Simulation summary

Crystal	Space group	Case	Theory	Remark	As–Ga stretching force constant for the 4th nearest Ga atom [eV/Å²]
wurtzite gallium nitride	#186	interstitial arsenic, net charge +3 e	DFT-PBEsol	rough, as an atom is too loosely held to be harmonic	6.4